Simulation summary

hydroxylated m-ZrO2(-111) slab with 4.5 bridge-bonded OH per nm² of surface, surface Zr atom (bonded to 7 O, and to F of the adsorbate; 0.9 Å below the adsorbate-free surface's top heavy atom) beside reacted XeF2 (split into Xe (with no bond to the surface) and 2 × F (on Zr)), coverage 0.75 per nm² by PBEsol ΔSCF on r2SCAN+rVV10 geometries (remark: its lab check passed, but had no case like this; other products may be lower; less sure for a transition metal in a compound) -> ΔEB(Zr 3d5/2) relative to the substrate line 0.30 eV